Simulation summary

Formula	System	Method	Remark	Charge state stable throughout the band gap of amorphous InGaZnO4 [e]
tin substituting for gallium near the interface of amorphous SiO2 on amorphous InGaZnO4, model 2	interface 1, depth 4.8 Å into a-InGaZnO4, 5 oxygen neighbors	HISS	one site in one model; shallow levels aren't counted	1
V_Al with 3 added H near the a-Al2O3/a-InGaZnO4 interface	in the amorphous Al2O3, 1.8 Å away from interface 1	HISS	one site in one model; shallow levels aren't counted	0.00